Simulation summary

K2LaO6I [Fm-3m], neutral O vacancy, 40-atom cell, from the pure elements / r2SCAN / defect formation energy 2.60 eV
Ti6PtNiSi8 [Pm], neutral Pt-on-Si antisite (site 4 of 8), 32-atom cell, from the pure elements / optB86b-vdW (remark: doubtful: it includes the strain energy of another functional's geometry) / defect formation energy -0.55 eV
Pt5SSe4Te5 [P3m1, no. 156], neutral Se vacancy (VSe) (site 2 of 4), vs. pure elements, 45 atoms/cell / optB88-vdW (remark: doubtful: it includes the strain energy of another functional's geometry) / defect formation energy 1.34 eV
Pb2ScBa3O9 [P-3m1, no. 164], neutral Pb vacancy (VPb), vs. pure elements, 30 atoms/cell / PBEsol (remark: doubtful: the cell, or its vacuum, may be too small for this result) / defect formation energy 8.77 eV
SrNb6Sn6 [P6/mmm], neutral Sn vacancy (site 2 of 3), 26-atom cell, from the pure elements / optB88-vdW (remark: doubtful: it includes the strain energy of another functional's geometry) / defect formation energy 3.39 eV
YLaO3 [P3m1, no. 156], neutral La vacancy (VLa), vs. pure elements, 30 atoms/cell / r2SCAN / defect formation energy 13.57 eV
AlSi2O6 [C222], neutral Al-on-Si antisite, 36-atom cell, from the pure elements / PET-OMat-S (machine-learned potential) / defect formation energy 2.42 eV
Hg2SiS4 [I-4], neutral S vacancy, 35-atom cell, from the pure elements / r2SCAN (remark: doubtful: it includes the strain energy of another functional's geometry) / defect formation energy 1.69 eV